Relaxed structures from a DFT study of the gas-phase ligand exchange ReCl5 + AlI3 → ReCl4I + AlClI2

They can include metastable forms and fragments. Learned potentials proposed many of the starting structures.

A free molecule (4 Cl, 1 I and 1 Re atoms, triplet), relaxed in ωB97X-D3(BJ):
6
pbc="F F F"
Re 0.07 0.017 -0.005
Cl 1.504 -1.124 1.219
Cl 0.631 1.648 -1.377
Cl 0.326 -1.497 -1.71
Cl -0.166 1.537 1.697
I -2.365 -0.581 0.176

A free molecule (4 Cl, 1 I and 1 Re atoms, singlet), relaxed in ωB97X-D3(BJ):
6
pbc="F F F"
Re -0.016 -0.027 0.072
Cl 0.649 1.978 0.957
Cl -0.678 -2.026 -0.829
Cl -2.048 0.295 0.86
Cl 1.591 -1.051 1.174
I 0.502 0.831 -2.234

The products' complex (1 Al, 5 Cl, 3 I and 1 Re atoms, triplet), relaxed in ωB97X-D3(BJ):
10
pbc="F F F"
Re 0.442 -1.25 0.414
Cl -1.6 -1.264 1.343
Cl -0.717 -0.29 -1.599
Cl 2.324 -0.503 -0.554
Cl 0.358 1.144 1.2
Cl 0.389 -3.258 -0.502
Al -0.675 1.754 -0.694
I -2.95 2.464 -0.171
I 1.618 -1.984 2.553
I 0.812 3.187 -1.992

An intermediate (1 Al, 5 Cl, 3 I and 1 Re atoms, triplet), relaxed in ωB97X-D3(BJ):
10
pbc="F F F"
Re 0.896 0.752 0.856
Cl 0.979 1.437 2.959
Cl 1.736 -1.31 1.153
Cl 2.87 1.684 0.319
Cl 0.692 -0.082 -1.516
Cl -0.339 2.429 0.017
Al -1.288 -1.073 -1.201
I -1.012 -3.49 -1.409
I -2.988 0.12 -2.485
I -1.547 -0.466 1.308

The reactants' complex (1 Al, 5 Cl, 3 I and 1 Re atoms, triplet), relaxed in ωB97X-D3(BJ):
10
pbc="F F F"
Re 0.396 -0.22 -1.706
Cl 0.597 1.2 0.234
Cl 0.744 -1.953 -0.436
Cl 2.134 0.861 -2.48
Cl 0.244 -1.49 -3.559
Cl -1.585 0.636 -2.037
Al -0.459 0.372 2.174
I 1.29 -1.044 3.179
I -2.427 -0.857 1.32
I -0.935 2.495 3.311
